CsRbBi2O5 (P1)
functional: DFT (PBEsol)
calculated band gap: 1.30 eV